PET-OMat-S (machine-learned potential) predicts that Na2Pb2Se3 (C2/m) has a cell volume per atom of 34 Å3/atom.

r2SCAN meta-GGA predicts that Y2MoAl3 (R-3m) has a bulk resistivity × MFP, c direction of 14.83 10⁻¹⁶ Ω m².

GGA-PBEsol gives Nb2Fe (P-3m1) a cell volume per atom of 15 Å3/atom.

MACE-MPA-0 (machine-learned potential) predicts that Co3InC (Pm-3m) has a cell volume per atom of 11 Å3/atom.